Mn3Co4Al [I4/mmm] by r2SCAN -> total magnetic moment per atom 1.50 μ_B/atom
triclinic Ca2Cd15Al2Si6O32 [No. 2] by r2SCAN -> computed min. direct gap 2.12 eV
orthorhombic BaTm2Se4 (barium thulium selenide) [No. 62] by G0W0 with the Wannier-Mott model (from r²SCAN) (remark: with the binding by the Wannier-Mott model; 4f levels left out) -> computed Eg^opt (G0W0+BSE) 2.67 eV
orthorhombic LaZn3Al2 intermetallic [No. 65] by r2SCAN -> total magnetic moment per atom 0.00 μ_B/atom
MnSi2 [P4/mmm] by r2SCAN -> total magnetic moment per atom 0.00 μ_B/atom
Pd6InSnB [F-43m] by r2SCAN -> shear elastic modulus 31 GPa, modulus of elasticity 86 GPa
NdTaO4 [P21/c], Zr on Nd's site by the study of a defect in HSE06 (on r²SCAN's structures) (remark: 4f levels left out) -> HSE06 donor transition level of the dopant below the conduction-band minimum 0.31 eV, distance of the deepest charge transition level from the closer band edge, calculated with HSE06 0.31 eV
tetragonal BiCu16Hg7InSi7Te32 [No. 111] by HSEsol -> total magnetic moment per atom 0.00 μ_B/atom
cubic ordered CdTe0.875Se0.125 [No. 216], Cu interstitial defect (Cu_{i}) by r²SCAN+rVV10 (remark: in a cell of 16 atoms) -> relaxation volume of one Cu interstitial 14.2 Å^3
Nb31CrGe15B [Cm] by r2SCAN -> mass per unit volume 8.31 g/cc, energy above the lowest-energy combination of other phases 40 meV atom⁻¹, cohesive energy of the solid 6.05 eV/atom, electronic DOS g(EF) 0.38 per eV per atom
Y7Sc4ReN12 [P3m1] by r²SCANh -> formation energy from the elements -1.80 eV/atom
monoclinic Ti3SnO8 (titanium tin oxide) [No. 3] by G0W0@r²SCAN -> bandgap calculated with G0W0 4.19 eV
Cs6Tl2YTe4F23 [C2/m], (100) surface by r²SCAN+rVV10 -> VBM depth below vacuum (semi-local functional) 5.36 eV, electron affinity (semilocal DFT) 2.55 eV
monoclinic Hf6N5 (hafnium nitride) [No. 12], (10-1) surface by r2SCAN -> surface energy γ 1.67 J/m²
monoclinic NaInSnTeSe6 [No. 5] by an optimally tuned hybrid with spin-orbit coupling -> computed E_gap 1.24 eV
HfGeO4 [I41/amd] by r2SCAN -> total magnetic moment per atom 0.00 μ_B/atom
trigonal BaLuHO2 [No. 144] by DD-r²SCANH with spin-orbit coupling -> computed E_gap 5.80 eV
monoclinic Ag2PbAl2Sn3S8 [No. 14] by HSE06 -> computed min. direct gap 1.84 eV, computed band gap including spin-orbit coupling 1.62 eV
monoclinic TlZn7Sc15HfO32 [No. 8] by r²SCANh -> formation energy from the elements -3.17 eV/atom
tetragonal HoScSe (holmium scandium selenide) [No. 129] by r2SCAN (remark: 4f moments left out) -> total magnetic moment per atom 0.00 μ_B/atom
Pt4BeZn3 [P4/mmm], (104) surface, slab: large by RPBE -> E_ads(C) from RPBE 3.08 eV, E_ads(O) from RPBE -0.17 eV, RPBE adsorption energy of C relative to that of O 3.25 eV
SrCuN [Pnma] by r2SCAN -> high-frequency dielectric constant ε∞ (r2SCAN) 9.04
rhombohedral Hg7Zn8MnSe8S8 [No. 160] by r²SCAN+rVV10 -> formation energy from the elements -0.58 eV/atom
triclinic Sr16Co7PdMo8O48 [No. 2] by r²SCAN+U -> bulk elastic modulus 143 GPa